r2SCAN+rVV10 run on Si2H6 on fluorinated m-HfO2(-111), surface F density 18.3 × 10¹⁴ cm⁻², molecular adsorption, coverage 0.76 nm⁻² (remark: not checked against measurements; the surface is metastable, as it has a lower form) finished: adsorption energy (negative if bound) = -0.43 eV
rev-vdW-DF2 run on V(NEtMe)4 adsorbed on bare Cu(111), coverage 0.67 per nm², intact (remark: the same calculation in r2SCAN+rVV10 missed its lab check) finished: adsorption energy (negative if bound) = -1.17 eV
rev-vdW-DF2//r2SCAN+rVV10 run on H2S on an unpassivated Si0.5Ge0.5(100) film surface, buckled dimers, primitive (2×2) reconstruction, molecular adsorption, coverage 0.82 nm⁻² (remark: the same calculation in r2SCAN+rVV10 missed its lab check; one random arrangement of the alloy; at best metastable, as a reacted form is lower in r2SCAN+rVV10) finished: adsorption energy (negative if bound) = -0.84 eV
r2SCAN+rVV10 run on Zr(NMe2)4 adsorbed on Si(100)-(2×1), with one H on each dimer atom, molecular adsorption, coverage 0.85 nm⁻² (remark: not checked against measurements) finished: adsorption energy (negative if bound) = -0.67 eV
r2SCAN+rVV10//rev-vdW-DF2 run on HI adsorbed on the O-precovered Al-terminated θ-CuAl2(001) surface (13.7 O atoms/nm²), surface cell area 1.46 nm² (remark: the same calculation in rev-vdW-DF2 missed its lab check on clean surfaces; the surface itself rearranges; the layer rearranges into a lower form than its reference; an adsorbed state may be short-lived; the layer has a lower arrangement that the search missed; may include a further rebuilding of the surface) finished: adsorption energy (negative if bound) = -0.02 eV
ωB97M-V//r2SCAN+rVV10 run on PhSH adsorbed on α-cristobalite SiO2(101) with 2.4 OSiMe3 and 2.4 OH per nm², molecular adsorption, coverage 0.61 nm⁻² (remark: not checked against measurements; distant slab atoms move, so it may depend on the cell's size; one of several forms of this termination) finished: adsorption energy (negative if bound) = -0.73 eV
HSE06-D3//r2SCAN+rVV10 run on AlMe3 adsorbed on a free monolayer of WSe2, molecular adsorption, coverage 0.66 nm⁻² (remark: not checked against measurements; counts from the monomer, though the vapour can be largely dimers) finished: adsorption energy (negative if bound) = -0.83 eV
rev-vdW-DF2//r2SCAN+rVV10 run on AlMe3 adsorbed on bare anatase TiO2(101), molecular adsorption, coverage 0.86 nm⁻² (remark: not checked against measurements; counts from the monomer, though the vapour can be largely dimers) finished: adsorption energy (negative if bound) = -1.37 eV
optB88-vdW//rev-vdW-DF2 run on adsorbed atomic Cl on Al/Sc-terminated, (111)-oriented Al3Sc predosed with N to a coverage of 12.1 × 10¹⁴ atoms/cm², surface cell area 1.16 nm² (remark: the same calculation in rev-vdW-DF2 missed its lab check on clean surfaces; the surface itself rearranges; the layer rearranges into a lower form than its reference; the layer has a lower arrangement that the search missed; may include a further rebuilding of the surface) finished: adsorption energy (negative if bound) = -4.75 eV, change in adsorption energy from the clean surface (positive if weaker) = -0.73 eV
RPBE//rev-vdW-DF2 run on H2 adsorbed on the Ru(10-15) surface precovered with 11.8 × 10^14 O atoms/cm², surface cell area 1.35 nm² (remark: the same calculation in rev-vdW-DF2 missed its lab check on clean surfaces; the search may have missed a lower arrangement of the layer) finished: adsorption energy (negative if bound) = 0.14 eV
RPBE//rev-vdW-DF2 run on HCl/TiSi(210) adsorption system (Si-terminated surface, crystal axes chosen so that b < c < a) (remark: the same calculation in rev-vdW-DF2 missed its lab check) finished: adsorption energy (negative if bound) = -0.07 eV
optB88-vdW//rev-vdW-DF2 run on BHCl2 adsorbed on the Mo (110) facet (remark: the same calculation in rev-vdW-DF2 missed its lab check) finished: adsorption energy (negative if bound) = -2.32 eV, formation energy (against HCl(g), BH3(g) and H2(g)) = -4.10 eV
vdW-DF2 run on PH3 on clean TiN(100), molecular adsorption, coverage 0.86 nm⁻² (remark: the same calculation in r2SCAN+rVV10 missed its lab check) finished: adsorption energy (negative if bound) = -0.49 eV
ωB97M-V//r2SCAN+rVV10 run on AlMeCl2 adsorbed on β-Si3N4(0001) with 6.0 NH2 and 6.0 NH per nm², coverage 0.67 per nm², intact (remark: not checked against measurements; counts from the monomer, though the vapour can be largely dimers) finished: adsorption energy (negative if bound) = -2.05 eV
vdW-DF2 run on hexafluoroacetylacetone (enol) adsorbed on bare θ-TaN(0001), ending in Ta, coverage 1.12 per nm², intact (remark: the same calculation in r2SCAN+rVV10 missed its lab check; the surface is metastable, as it has a lower form; at best metastable, as a reacted form is lower in r2SCAN+rVV10) finished: adsorption energy (negative if bound) = -3.29 eV
optB88-vdW//rev-vdW-DF2 run on adsorbed atomic Cl on Al/Ni-terminated, (110)-oriented NiAl predosed with O to a coverage of 10.7 × 10¹⁴ atoms/cm², surface cell area 0.94 nm² (remark: the same calculation in rev-vdW-DF2 missed its lab check on clean surfaces; the surface itself rearranges) finished: adsorption energy (negative if bound) = -3.16 eV, change in adsorption energy from the clean surface (positive if weaker) = 0.13 eV